Simulation summary

Formula & Space group & Case & Functional & Remark & Result \\
\hline
α-cristobalite SiO2(101) with 4.9 single silanols per nm² & - & Mo atom (in Cl3H3MoN2; bonded to N and 3 Cl, and to O of the surface) of the adsorbed product of the step O-MoCl4* + N2H4 → O-MoCl3(NHNH2)* + HCl (earlier: MoCl5 binds at O-H and loses Cl as HCl), coverage 0.61 per nm² & HSE06 ΔSCF on r2SCAN+rVV10 geometries & its lab check passed, but had no case like this; its calibration, in a metal, may not carry over; the product may have lower forms; about the mean of a spin-split line; functionals disagree widely; less sure for a transition metal in a compound & BE(Mo 3d5/2) relative to E_vac of the surface prior to adsorption (single-line experimental calibration) 237.60 eV \\
amorphous WO3 with 4.1 OH per nm² (a model of tungsten's native oxide) & - & reaction O-H* + RuO4 → O* and (RuO4·H)*, 1.46 nm² cell, gas at 10 Pa & transition-state theory on r2SCAN+rVV10 & this method missed its lab check on sticking probabilities; one patch of a glass that a learned potential made; the product can fall back, so it assumes a further step that takes 1 s; with estimated vibrations & lg(r_net / s⁻¹) per site, competing pathways excluded, T = 150 °C -17.5; lg(r_net / s⁻¹) per site, competing pathways excluded, T = 250 °C -16.4; lg(r_net / s⁻¹) per site, competing pathways excluded, T = 350 °C -15.6; lg(r_net / s⁻¹) per site, competing pathways excluded, T = 450 °C -15.0 \\
tungsten (110) surface, bare before adsorption, with 1.2 × 10¹⁴ F atoms/cm² adsorbed & - & 0.85 nm^2 surface supercell & r2SCAN+rVV10 & from a provisional projection & ICOHP_avg,before of retained W–W back bonds for surface W that ends up bonded to 1 added F -2.60 eV; mean ICOHP of remaining tungsten–tungsten back bonds after the modification at surface W attached to 1 added F -2.39 eV \\
gas-phase dissociation Bi(vinyl) → Bi + C2H3 & - & - & ωB97M-V//ωB97X-D3(BJ) & not checked against measurements & bond dissociation energy D_0 2.19 eV \\
gaseous Co(OAc)3 & - & - & PBE0-D3(BJ) & - & energy of the quintet relative to the singlet 34.5 kJ/mol; triplet energy relative to the singlet state 38.1 kJ/mol \\
CCCC(ads) → CCC(ads) + C(ads) on Mo(110) & - & - & harmonic transition-state theory on optB88-vdW//rev-vdW-DF2 & the same calculation in rev-vdW-DF2 missed its lab check on barriers & base-10 logarithm of the forward reaction rate constant in s⁻¹ at 200 °C -1.5; base-10 logarithm of the forward reaction rate constant in s⁻¹ at 300 °C 1.0; base-10 logarithm of the forward reaction rate constant in s⁻¹ at 400 °C 2.9; log10 of the reverse rate coefficient in s⁻¹ per surface site at 300 °C, for unit coverages of the reacting species 0.5 \\
gas-phase dissociation Y(MeCp)⁺ → Y⁺ + MeCp & - & - & ωB97M-V//ωB97X-D3(BJ) & not checked against measurements; a ground state's spin is unsure; spin-contaminated & dissociation energy D_0 4.66 eV \\
neutral Ne atom interacting with a neutral Ir atom in vacuum & - & lowest-lying state found, central collision (b = 0), energy in the centre-of-mass frame & scalar-relativistic Hartree-Fock & not checked against measurements; lacks spin-orbit coupling, which matters here & r_min at 1 eV 2.224 Å; r_min at 3 eV 1.841 Å; r_min at 10 eV 1.497 Å; r_min at 30 eV 1.237 Å; r_min at 100 eV 0.968 Å \\
NiSi2 & Fm-3m, cubic & freestanding 3.11-nm-thick (111)-oriented thin film, 30-atomic-layer slab, both surfaces Si-terminated, unrelaxed spacing of 0.78 Å to the subsurface Ni layer, T = 300 K, transport along [1-21] & RPBE on rescaled r2SCAN geometries & not checked against measurements & Sharvin conductance per unit width with EF shifted by -0.2 eV 18.6 G₀/nm; Sharvin conductance per unit width with EF shifted by -0.1 eV 20.3 G₀/nm; Sharvin conductance per unit width with EF shifted by +0.1 eV 20.9 G₀/nm; Sharvin conductance per unit width with EF shifted by +0.2 eV 23.4 G₀/nm \\
Mo native oxide, modeled as a-MoO3 with 4.1 OH/nm² & - & reaction O-H* + MoCl5 → O-MoCl4* + HCl at a full inhibitor layer of butanethiol (bound by BuSH + OH* → C4H9S* + H2O; 4.1 per nm²), less one molecule per cell,, simulation cell cross-section 1.46 nm² & optB88-vdW//r2SCAN+rVV10 & not checked against measurements; from a constrained structure, not a true saddle; one patch of a glass that a learned potential made; the products lie above the transition state & apparent barrier (transition state vs. separated reactants) -0.70 eV; ΔETS, inhibited minus uninhibited surface, each at its best site -0.26 eV \\
beta-Si3N4 & P63/m, hexagonal & Ge_N defect, charge-state-specific ground-state geometry & r2SCAN meta-GGA & not checked against measurements & lowest principal value of the elastic dipole tensor for q = -1, EF = E_VBM (positive = expansive) 4.0 eV; intermediate principal value of the force dipole tensor (elastic dipole, positive for dilation of the crystal) in the -1 charge state, EF at the valence band top 24.3 eV; elastic dipole tensor, max. principal value (q = -1, EF at VBM, > 0 for expansion) 32.8 eV \\
a 4-atom Cu cluster on a free monolayer of MoS2, with one top S in 16 missing & - & lowest heaped or upright form & r2SCAN+rVV10 & - & shortest Cu-Cu bond length in the cluster 2.35 Å; distance to the nearest surface S atom 2.29 Å; Σq_Bader over the cluster atoms 0.85 e; net Hirshfeld spin moment of the cluster 0.0 Bohr magnetons; metal–support adhesion energy of the whole cluster, with the free cluster held in its adsorbed shape (positive if bound) 6.40 eV \\
polar Pca2₁ phase of ZrO2 with 3.12 cat.% Zn and compensating vacancies on 1.56% of O sites & - & (111) thin film under -2% biaxial strain, one quasirandom Zr31ZnO63 supercell & r2SCAN meta-GGA & not checked against measurements & cell length a 5.238 Å; lattice constant b 5.039 Å; c lattice parameter 5.077 Å \\
gas-phase dissociative ionization e⁻ + Zn(OH)(acac) → Zn(OH)⁺ + acac + 2 e⁻ & - & acac: acetylacetonato & r2SCAN-D4//ωB97X-D3(BJ) & not checked against measurements & thermodynamic threshold (T = 0 K) 12.87 eV \\
the gas-phase dissociative electron attachment e⁻ + Ni(PMe3) → Ni⁻ + PMe3 & - & - & r2SCAN-D4//ωB97X-D3(BJ) & not checked against measurements; the double hybrid and the other functionals disagree; a ground state's spin is unsure & thermodynamic threshold (T = 0 K) 0.60 eV \\
Sn at the Cu(111)/TiN(111) coincidence interface with Ti-terminated TiN & - & substitution at the most open Cu site, coverage one solute per 0.66 nm², 4 and 3 surface cells matched, relative rotation 30°, TiN strained -2.4% and -2.4% & r2SCAN meta-GGA & not checked against measurements; an idealized interface, with no sites tried inside the TiN & segregation energy ΔE_seg from a bulk Cu substitutional site (negative if bound) -0.28 eV \\
a-InGaZnO4 cooled at a rate of 3 × 10¹² K/s & - & O atom (bonded to 2 In and 2 Zn at 2.03 to 2.39 Å), defect-free, melt-quenched sample 8 & r2SCAN with semicore states & such values missed their lab check; a learned potential made the glass & C_Q(¹⁷O) 2.22 MHz \\
wurtzite AlN alloyed with Mg and Hf at 16.7% and 16.7% of the cation sites, respectively & - & (0001) thin film under +3% biaxial strain, one quasirandom Al32Mg8Hf8N48 supercell & DFT (PBEsol) & the same calculation in r2SCAN+rVV10 missed its lab check & piezoelectric coupling coefficient kt^2 43.6 % \\
graphite (0001) & - & one impact of a neutral 36 eV Ar atom, incident at 90° to the surface plane, undeflected path 0.70 Å from one C and 0.72 Å from a second, both in the topmost layer, target temperature 0 K, depth increasing inward from the highest host atom & r2SCAN molecular dynamics & one trajectory, not a mean & slab kinetic energy at 66.8 fs 10.19 eV; slab kinetic energy at 93.7 fs 14.68 eV; slab kinetic energy at 113.4 fs 14.14 eV; slab kinetic energy at 128.3 fs 12.81 eV; slab kinetic energy at 144.3 fs 17.60 eV; slab kinetic energy at 185 fs 11.72 eV \\
the reaction Al(acac)Cl2* → AlCl2* + acac* on Al/Rh-terminated RhAl(110) & - & acac: acetylacetonate & harmonic transition-state theory on RPBE//rev-vdW-DF2 & DFT didn't follow the whole path & log10 of the reverse rate coefficient in s⁻¹ per surface site at 300 °C, for unit coverages of the reacting species 9.7; log10 of the probability of reaction per surface impingement from the gas at 300 °C -17.8 \\
Ru & P63/mmc, hexagonal & free-standing wire, 1.51 nm across and running along [2-1-10],, 36-atom repeat unit & r2SCAN meta-GGA & magnetic here, unlike the bulk, perhaps spuriously & average bond length change upon relaxation from the ideal cut -1.1 %; maximum internuclear distance across the wire 14.3 Å \\
m-HfO2 & - & N_i defect, charge +2, C1 symmetry, local vibrational mode: the highest of 2 & r2SCAN meta-GGA & - & mode kinetic energy fraction on the defect N 0.63; mode kinetic energy fraction on O at 1.36 Å from the defect's N 0.23; mode kinetic energy fraction on O at 1.38 Å from the defect's N 0.14 \\
dipolar dissociation (DD) channel e⁻ + GaFI → F⁻ + [GaI]⁺ + e⁻ (gas phase) & - & - & PBE0-D3(BJ)//ωB97X-D3(BJ) & not checked against measurements & thermodynamic threshold (T = 0 K) 9.04 eV \\
clean Si0.25Ge0.75(001)-2×1 & - & band of the Si-H stretch of SiH bonded to two Ge and Si (one mode per cell) at the reacting site after the step GeH4(g) → GeH3* + H* (at the two atoms of one dimer (bare Si and bare Si)), 2.5 nm² cell & DFT (PBEsol) & the product may have lower forms & mean internuclear distance r of the bonds taking part in the stretch 1.509 Å \\